Calculated properties

* H2* → 2 H* on Ru(10-15): rev-vdW-DF2 (remark: this method missed its lab check; it probably has a faster way to split) energy barrier for the surface reaction from the adsorbed initial state 0.11 eV, E_TS relative to the gas-phase reactant -0.50 eV
* the reaction cyclo[C(CH2CH3)CH2CHCHCHCH]* → PhEt* + H* on Mo(321), PhEt: ethylbenzene: rev-vdW-DF2 (remark: this method missed its lab check) energy barrier for the surface reaction from the adsorbed initial state 0.24 eV
* the reaction PFO* → PF* + O* on Rh(111): rev-vdW-DF2 (remark: this method missed its lab check) energy barrier for the surface reaction from the adsorbed initial state 1.29 eV